ScGa3Al2N6 (P-4m2), neutral Al vacancy, 48-atom cell, from the pure elements | PBEsol | E_f 8.56 eV
Zn10Cu2Sc (P-1, No. 2), neutral copper vacancy (V_Cu), 26-atom cell, from the pure elements | r2SCAN | E_f 1.00 eV